Calculated properties

| Crystal | Space group | System | Theory | Remark | Result |
|---|---|---|---|---|---|
| gaseous WCl5(NiPr2) | - | name: pentachloro(diisopropylamido)tungsten | binary-encounter-Bethe (BEB) theory on G0W0 levels//ωB97X-D3(BJ) | not checked against measurements | total electron-impact ionization cross section at 70 eV 42.2 Å²; total electron-impact ionization cross section at 100 eV 40.6 Å²; total electron-impact ionization cross section at 200 eV 31.6 Å²; total electron-impact ionization cross section at 500 eV 18.3 Å²; total electron-impact ionization cross section at 1000 eV 11.0 Å² |
| alpha-Al2O3 | - | Cr_Al defect, charge -2, spin 5/2, about C3 symmetry, nucleus: Cr with 3 O at 2.01 Å, part of the defect and with the most spin | HSE06 | - | local spin population from Voronoi analysis 4.371 electrons; integrated s spin density inside the atomic PAW sphere 0.041 electrons; N_p↑ − N_p↓ in the atom's PAW sphere 0.058 electrons; N_d↑ − N_d↓ in the atom's PAW sphere 4.179 electrons |
| a-InGaZnO (In:Ga:Zn = 5:1:6) | - | O atom (bonded to 1 In and 3 Zn; 3.43 Å from the defect) at an O vacancy holding one H (charge +1; as H on metal; the missing O was bonded to 1 In and 2 Zn; nearest metals Zn at 1.9 Å, Zn at 2.0 Å, In at 2.3 Å, Zn at 2.8 Å and Zn at 3.1 Å) | r²SCAN | such values missed their lab check; a learned potential made the glass; includes a lasting rearrangement of the glass | ¹⁷O quadrupolar coupling constant C_Q 2.08 MHz; EFG tensor asymmetry 0.26 |
| 4H-SiC | - | As_Si-P_C, on the hexagonal site of C and the quasi-cubic site of Si, magnetic moment 0 μB at charge +2 and 1 μB at charge +1, metastable configuration at charge +2 | HSE06 | the same atoms are lower as another defect; one charge is never the lowest (negative U); the pair isn't bound at some charges; from an extrapolated curve; such barriers missed their lab check, and real ones can be far lower | classical electron-capture energy barrier from the crossing of the configuration-coordinate curves, initial charge +2 0.01 eV; Marcus electron-capture barrier, q = +2 0.00 eV; Marcus barrier for valence-band hole capture by the +1 charge state 1.46 eV |
| SiH2I2* → SiH2I* + I* on Co/Si-terminated CoSi(100) with 1.3 iPr-amd per nm² | - | 1.56 nm² cell, iPr-amd: N,N'-diisopropylacetamidinate | optB88-vdW//rev-vdW-DF2 | the same calculation in rev-vdW-DF2 missed its lab check on clean surfaces' barriers | transition-state energy relative to the adsorbed reactant 0.58 eV; activation energy of the reverse reaction from the separately adsorbed products 1.51 eV; saddle-point energy with respect to the gaseous reactant -1.51 eV |
| Si dangling bond (backed by two Si and one Ge) with added F near the interface of SiO2 on Si0.5Ge0.5(001) strained to Si | - | in the Si0.5Ge0.5, 0.8 Å away from interface 2 | HSE06 | one site in one model; the site was built around H, so may be tight; a lower structure may be missing; not checked against measurements | energy required to remove the F atom to a free neutral atom at fixed defect charge 0 5.51 eV; binding energy relative to an isolated F atom (positive if bound) with the Fermi level at the valence band maximum of Si0.5Ge0.5 5.51 eV; BE w.r.t. free F atom (positive = bound, midgap E_F in Si0.5Ge0.5) 5.51 eV; F binding energy E_b (free-atom reference, positive if bound, E_F at the Si0.5Ge0.5 CBM) 5.18 eV |
| wurtzite AlN | P6_3mc | Sb_N defect, μ_tot(q = +4) = 0 μB, μ_tot(q = +3) = 1 μB, q = +3 in a metastable atomic configuration | r²SCAN | one charge is never the lowest (negative U); the spin is unsure; an unsure charge correction; one charge would lose its carrier to a band; this method missed its lab check | transition level (3+/4+) above E_v -0.14 eV; transition level (3+/4+) below E_c 5.05 eV |
| Zn at the Σ13 (431) symmetric tilt grain boundary about [-111] in fcc Cu | - | substituted for the most compressed Cu atom, one solute atom per 0.98 nm² of grain boundary | r²SCAN | this method missed its lab check | energy change on moving the solute from a substitutional site in bulk Cu to the segregation site 0.00 eV |